Computed values

compound, system, method, remark, ground-state Bader charge of Mg [e], atoms-in-molecules (AIM) charge on Mg with the core vacancy present and its charge counted [e]
bare MgO (100) substrate, "surface Mg atom (bonded to 5 O; 2.2 Å below the adsorbate-free surface's top heavy atom) beside intact adsorbed TaCl5, adsorption density 0.71 nm⁻²", r²SCAN on r²SCAN+rVV10 geometries, a bond of the surface opens, 1.66, 2.25